RPBE run on L12 Zr3Al (remark: not checked against measurements) finished: areal ballistic conductance for transport normal to the (001) plane = 0.504 ×10¹⁵ S/m², areal ballistic conductance for transport normal to the (110) plane = 0.504 ×10¹⁵ S/m², areal ballistic conductance for transport normal to the (111) plane = 0.485 ×10¹⁵ S/m², average Sharvin conductance per unit area over all plane orientations = 0.502 ×10¹⁵ S/m²
r2SCAN with HSE06 band edges run on diamond cubic Si (Fd-3m), interstitial vanadium (V, which isn't a vacancy) (remark: a lower state may be missing) finished: maximum stable charge state = 2 e